Compound & Case & Method & Result \\
\hline
fluorinated rutile GeO2(110), with 5.6 terminal F and 5.6 bridging F per nm² & recoil ejection of Ge from the surface, kick along the outward normal to the Ge atom, which has 4 Ge-O and 2 Ge-F bonds to the surface and lies 1.96 Å below the highest atom, 1.07 nm² cell at 0 K, one trajectory after a recoil of 17.16 eV, the departing fragment being the kicked atoms with any ligands that hung on them, less any that have broken away & r²SCAN molecular dynamics & fragment magnetic moment from atomic-sphere integration, t = 8.17 fs 0.00 μB; fragment magnetic moment from atomic-sphere integration, t = 18.05 fs 0.00 μB; fragment magnetic moment from atomic-sphere integration, t = 30.18 fs 0.20 μB; fragment magnetic moment from atomic-sphere integration, t = 42.24 fs 0.23 μB; fragment magnetic moment from atomic-sphere integration, t = 58.76 fs 0.04 μB; fragment magnetic moment from atomic-sphere integration, t = 76.75 fs 0.27 μB \\
otherwise H-terminated Si(110) & reaction SiH3Cl(g) → SiH2Cl* + H* (dissociative adsorption) at two top atoms that face each other across a trough (bare Si and bare Si), 1.25 nm² supercell & r²SCAN+rVV10 & transition-state interatomic distance of the Si–Si bond made in the reaction 3.00 Å; transition-state interatomic distance of the H–Si bond made in the reaction 2.19 Å; R(Si-H) in the transition-state geometry, bond broken 1.56 Å; lower bound on ν$_{imag}$ at the transition state 412 cm⁻¹ \\